First-principles data

Compound  Symmetry  Case  Functional  Result
K3AlH6  P21/c  -  AFQMC on cohesion (with the RPA's size correction)  E_coh (AFQMC) 2.32 eV per atom; ratio of the correlation contribution to the total cohesive energy 29 %
KTl2CrO4  Imm2  -  r2SCAN+U  formation energy from the elements -1.52 eV per atom
Sr3IrN  Cmcm  no spin  r2SCAN  mean atomic volume 24.7 Å3/atom
GdMn2PN  Cmcm  -  r2SCAN  highest magnetic moment on any atom 6.94 μ_B; saturation magnetic polarisation J_s 0.00 T; magnitude of the spin polarization at the Fermi level 0.0 %; magnetic energy difference ΔE = E_other − E_FM (lowest-energy other order) -138 meV per magnetic atom
Li3CoO4  Cmmm  -  r2SCAN+U  theoretical density 3.74 g/cm³; ΔE vs. competing phases 79 meV per atom
Cs2Li2HfTe4  C222  -  HSE06  theoretical E_g^dir 2.73 eV
scheelite-type ThGeO4  -  -  DD-r2SCANH with spin-orbit coupling  excess of the smallest direct bandgap over the fundamental bandgap at the DD-r2SCANH level 0.00 eV
Gd2Rh6B  Fm-3m  -  r2SCAN  theoretical density 11.35 g/cm³; ΔE vs. competing phases -18 meV per atom; cohesion energy 5.91 eV per atom; D(E_F) 0.66 per eV per atom
ErMg  Pm-3m  -  PBE  modulus of rigidity (G) 20 GPa; Young's modulus E 52 GPa
TiNi2P2  P-3m1  -  r2SCAN+rVV10  theoretical density 5.74 g/cm³; ΔE vs. competing phases 22 meV per atom; cohesion energy 5.24 eV per atom; D(E_F) 0.86 per eV per atom
TlCuMn2Se3  Cmme  -  r2SCAN  mean atomic volume 23.4 Å3/atom
Mn6O7  P-1  -  r2SCAN  formation energy from the elements -1.94 eV per atom